When a substitutional arsenic atom (AsP) in a sheet of elemental phosphorus (under +0.8% of biaxial strain in its plane, 1 in 32) is calculated with vdW-DF-C09 (remark: doubtful: it includes the strain energy of another functional's geometry), the substitution energy is 0.29 eV.